Calculated properties

formula  space group  theory  remark  result
As3 Cu1 Pt4 Sr2  P-4m2  r2SCAN meta-GGA  -  size of the Cu NMR quadrupolar coupling C_Q 8.92 MHz; highest-frequency Cu NQR line 4.46 MHz
Ba6AgAu  R-3  r2SCAN meta-GGA  -  first-neighbor distance r(Ba–Au) 3.27 Å; first-neighbor distance r(Ba–Ag) 3.35 Å
Bi2 Fe1 O6 Ti1  Pm  r²SCAN+U  -  number of electrons in occupied 3d states per Ti atom 1.9; barycentre of the filled part of the Ti 3d band referenced to the valence band edge E_v -4.64 eV; number of electrons in occupied 2p states per O atom 5.0; barycentre of the filled part of the O 2p band referenced to the valence band edge E_v -4.08 eV
Ga12 Rh1 Sc4  Im-3m  r2SCAN meta-GGA  -  elastic stiffness C11 175 GPa; elastic stiffness C12 57.4 GPa; elastic stiffness C44 51.0 GPa
La3Ni2Si4  C2/m  r2SCAN meta-GGA  -  interband contribution to ε_2 at 0.5 eV 49; interband contribution to ε_2 at 0.75 eV 41; interband contribution to ε_2 at 1 eV 27; interband contribution to ε_2 at 1.25 eV 15; interband contribution to ε_2 at 1.5 eV 14; interband contribution to ε_2 at 2 eV 13
LaPtCl  R-3m  r²SCAN+rVV10  -  splitting of the top two valence bands 0.46 eV
La4 Mg3 Sc1  P4/mmm  r2SCAN meta-GGA  -  400–700 nm absorption cross section per volume of a sphere in water in the small-particle limit 19 μm²/μm³; 700–1350 nm absorption cross section per volume of a sphere in water in the small-particle limit 5.1 μm²/μm³
Nb2 Ni2 Ru1  P4/mbm  r2SCAN meta-GGA  -  CIE L* 81; a* -1; CIELAB b* -3; CIELAB chroma C* 3
F7 La1 Mn1  P21/c  r²SCAN+U  -  mean La Bader volume 17.7 Å3; mean Mn Bader volume 6.2 Å3; mean F Bader volume 14.7 Å3
Au3 Sc1  I4/mmm  r2SCAN meta-GGA  -  electronic DOS at the Fermi energy 0.40 per eV per atom
Al1 O6 Sc1 W1  P-31c  r2SCAN meta-GGA  -  electron effective mass 1.40 m0
Pd3 Pt3 Zr2  Pmmm  r2SCAN meta-GGA  -  D(E_F) with spin-orbit interaction 0.14 per eV per atom
K2 S3 V1  P-1  r²SCAN + spin-orbit coupling  -  r2SCAN gap with SOC 0.91 eV
Sn1 Sr1  Pnma  r2SCAN meta-GGA  -  elastic stiffness C11 60.6 GPa; elastic stiffness C12 22.1 GPa; elastic stiffness C13 21.2 GPa; elastic stiffness C22 76.3 GPa; elastic stiffness C23 19.6 GPa; elastic stiffness C33 62.3 GPa
Fe2 Mn3 O8  Pmn21  r²SCAN+U  -  calculated bandgap energy 0.1 eV
O12 Pb1 Rb2 Te3  R-3m  r2SCAN meta-GGA  -  m_h* (ab plane) 8.7 m0; c-axis hole effective mass 3.0 m0
Mg5CoO6  C2/m  r²SCAN+U  -  electron effective mass 24.00 m0
ScMg4Ag  P4/mmm  r2SCAN meta-GGA  -  ρλ along the worst axis 22.2 ×10⁻¹⁶ Ω m²
NiIr  P-6m2  r2SCAN meta-GGA  -  wavelength of the dip in reflectivity 660 nm; reflectance at the local minimum of the reflection spectrum 66 %
Ba1 Ga1 In4  Cmcm  r2SCAN meta-GGA  -  elastic stiffness C44 3.6 GPa; elastic stiffness C55 9.4 GPa; elastic stiffness C66 12.0 GPa
La3 Sb2 Se1  Fddd  r²SCAN+rVV10  -  E_form -1.8 eV/atom
S1 Sc1 Zr1  P4/nmm  r2SCAN meta-GGA  -  mean net atomic charge of Sc from Bader analysis 1.56 e; mean net atomic charge of Zr from Bader analysis -0.05 e; mean net atomic charge of S from Bader analysis -1.52 e
Cu5 La1 P3  Cmcm  r2SCAN meta-GGA  -  mean La Bader volume 21.2 Å3; mean Cu Bader volume 11.7 Å3; mean P Bader volume 18.3 Å3
Ag1 Hf1 N1 Ti2  P4/mmm  r2SCAN meta-GGA  metallic, and in good metals electrons carry most of the heat  B/G 2.13; longitudinal speed of sound 5.66 km s⁻¹; transverse wave speed c_T 3.04 km s⁻¹; average sound velocity 3.40 km s⁻¹; Debye characteristic temperature 409 K; minimum lattice thermal conductivity κ_min 1.1 W/m-K
CrNb3Se6  P1  r2SCAN meta-GGA  -  elastic stiffness C24 -8.7 GPa; elastic stiffness C25 -6.9 GPa; elastic stiffness C26 0.4 GPa; elastic stiffness C34 -7.7 GPa; elastic stiffness C35 -3.1 GPa; elastic stiffness C36 -0.1 GPa
Li2EuGeSe4  I-42m  r2SCAN meta-GGA  -  total magnetic moment per atom 0.0 μB/atom
B2 Co5 Ga1 Mg2  P4/mbm  r2SCAN meta-GGA  -  CIE L* 75; a* 2; CIELAB b* 3; CIELAB chroma C* 4
Mo1 Ni6 Zn1  P4/mmm  r2SCAN meta-GGA  -  width of the hyperbolic frequency range 0.00 eV; absorptive part ε_2 of the interband dielectric function averaged from 800 to 2500 nm 70
Fe1 Ir6 Mn1  P4/mmm  r2SCAN meta-GGA  -  reflectance at 450 nm 71 %; reflectance at 550 nm 70 %; reflectance at 633 nm 71 %; reflectance at 650 nm 71 %
Ca1 Ga3 O7 Y1  Cmm2  r2SCAN meta-GGA  -  mean net atomic charge of Ca from Bader analysis 1.66 e; mean net atomic charge of Y from Bader analysis 2.31 e; mean net atomic charge of Ga from Bader analysis 1.88 e; mean net atomic charge of O from Bader analysis -1.37 e
Al11 Cu1 Y1  C2/m  r2SCAN meta-GGA  -  ε_1 at 633 nm -32; Im(ε) at 633 nm 29
Bi3 Pd4 Sb1 Sr2  P-4m2  r²SCAN+rVV10  -  first-neighbor distance r(Pd–Bi) 2.70 Å; first-neighbor distance r(Pd–Sb) 2.73 Å; first-neighbor distance r(Sr–Pd) 3.53 Å